Calculated properties

Ca2AgCu3Sn4 (C222), substitutional yttrium impurity at the calcium site, 1 of 6 replaced; DFT-r2SCAN; substitution energy -0.30 eV
Ir3InB (R-3m), substitutional thallium impurity at the indium site, 1 of 7 replaced; DFT-HSE06 (remark: doubtful: it includes the strain energy of another functional's geometry); substitution energy 1.49 eV
Y4Al2O (I4/mmm), (100) surface, 9.1 Å film; DFT-PBEsol; work function 3.02 eV
Al2SbBi, (110)-oriented film, film thickness ~9 Å; DFT-PBEsol; lattice parameter a 7.653 Å; length of lattice vector b 7.653 Å; mean NN distance 2.682 Å; vertical distance between the top and bottom atoms 7.274 Å
YScNi2Zn (Imm2), (100) surface, 10.3 Å film; DFT-r2SCAN; average DOS within approximately ±0.2 eV of the Fermi level 0.636 states/eV per atom
HfSn2S5Se (Cm); r²SCAN+D3(BJ); formation energy per atom -0.95 eV per atom
FrTl3I4 (Cmmm); DFT-r2SCAN; lattice parameter a 10.35 Å; length of lattice vector b 14.56 Å; cell parameter along the c axis 5.126 Å
Sc6CuTe2 (P-62m); DFT-PBEsol; elastic tensor component C33 119.3 GPa; elastic tensor component C44 59.30 GPa; Hill-averaged Poisson ratio 0.250; longitudinal wave speed cL in a polycrystal 5.256 km s⁻¹; polycrystalline transverse sound velocity 3.036 km s⁻¹; Debye temperature from elastic constants 362.9 K